{"compound": "the gas-phase dissociative ionization e⁻ + Ti(OtBu) → Ti + OtBu⁺ (rearranged) + 2 e⁻", "method": "CCSD(T)//ωB97X-D3(BJ)", "remark": "not checked against measurements; a ground state's spin is unsure; spin-contaminated", "thermochemical onset at 0 K [eV]": 10.15}
{"compound": "gas-phase dissociative ionization e⁻ + LaCl3(NHMe2) → LaCl2(NHMe2) + Cl⁺ + 2 e⁻", "method": "ωB97M-V//ωB97X-D3(BJ)", "remark": "not checked against measurements", "thermochemical onset at 0 K [eV]": 18.74}
{"compound": "the gas-phase dissociative ionization e⁻ + Ga(O)H → GaH + O⁺ + 2 e⁻", "method": "CCSD(T)//ωB97X-D3(BJ)", "remark": "not checked against measurements", "thermochemical onset at 0 K [eV]": 17.91}
{"compound": "gas-phase dissociative ionization e⁻ + ZnMe2(NCMe) → ZnMe(NCMe) + CH3⁺ + 2 e⁻", "system": "NCMe: acetonitrile", "method": "B2GP-PLYP-D3(BJ)//ωB97X-D3(BJ)", "remark": "not checked against measurements", "thermochemical onset at 0 K [eV]": 12.86}
{"compound": "e + TiF2Cl2 → Cl + TiF2Cl+ + 2e (dissociative ionization, gas phase)", "method": "PBE0-D3(BJ)//ωB97X-D3(BJ)", "remark": "not checked against measurements", "thermochemical onset at 0 K [eV]": 13.16}
{"compound": "gas-phase electron-impact dissociative ionization Ni(NH2) + e⁻ → Ni⁺ + NH2 + 2e⁻", "method": "B2GP-PLYP-D3(BJ)//ωB97X-D3(BJ)", "remark": "not checked against measurements; the double hybrid and the other functionals disagree; spin-contaminated; an electronic state is unsure", "thermochemical onset at 0 K [eV]": 9.42}
{"compound": "gas-phase dissociative ionization e⁻ + HfCpMe3 → HfCpMe2 + CH3⁺ + 2 e⁻", "method": "ωB97M-V//ωB97X-D3(BJ)", "remark": "not checked against measurements", "thermochemical onset at 0 K [eV]": 13.16}
{"compound": "the gas-phase dissociative electron attachment e⁻ + MoMeF4 → MoMeF3⁻ + F", "method": "PBE0-D3(BJ)//ωB97X-D3(BJ)", "remark": "not checked against measurements", "thermochemical onset at 0 K [eV]": 2.76}
{"compound": "the gas-phase ion-pair formation e⁻ + SiH3(tBu) → SiH2(tBu)⁺ + H⁻ + e⁻", "method": "ωB97M-V//ωB97X-D3(BJ)", "remark": "not checked against measurements", "thermochemical onset at 0 K [eV]": 9.94}
{"compound": "gas-phase dissociative electron attachment e⁻ + SH(OEt) → SH⁻ + OEt", "method": "r2SCAN-D4//ωB97X-D3(BJ)", "remark": "not checked against measurements; a structure keeps a stray imaginary mode", "thermochemical onset at 0 K [eV]": 0.09}
{"compound": "gas-phase dissociative electron attachment e⁻ + InMe(OtBu) → InMe + OtBu⁻", "method": "r2SCAN-D4//ωB97X-D3(BJ)", "remark": "not checked against measurements", "thermochemical onset at 0 K [eV]": 0.31}
{"compound": "the gas-phase dissociative ionization e⁻ + BH2(NEt2) → BH(NEt2)⁺ + H + 2 e⁻", "method": "PBE0-D3(BJ)//ωB97X-D3(BJ)", "remark": "not checked against measurements", "thermochemical onset at 0 K [eV]": 10.46}
{"compound": "e + SeO2Cl → O + SeOCl+ + 2e (dissociative ionization, gas phase)", "method": "B2GP-PLYP-D3(BJ)//ωB97X-D3(BJ)", "remark": "not checked against measurements", "thermochemical onset at 0 K [eV]": 11.78}
{"compound": "gas-phase ion-pair formation e⁻ + SiEt4 → SiEt3⁺ + C2H5⁻ + e⁻", "method": "r2SCAN-D4//ωB97X-D3(BJ)", "remark": "not checked against measurements", "thermochemical onset at 0 K [eV]": 9.91}
{"compound": "gas-phase ion-pair formation e⁻ + Co(NH2)(chd) → Co(NH2)⁻ + chd⁺ + e⁻", "system": "chd: 1,3-cyclohexadiene", "method": "r2SCAN-D4//ωB97X-D3(BJ)", "remark": "not checked against measurements; a ground state's spin is unsure", "thermochemical onset at 0 K [eV]": 9.01}
{"compound": "polar dissociation of an isolated GeH2(AsH3) molecule to GeH2⁻ and AsH3⁺ by electron impact", "method": "PBE0-D3(BJ)//ωB97X-D3(BJ)", "remark": "not checked against measurements", "thermochemical onset at 0 K [eV]": 9.34}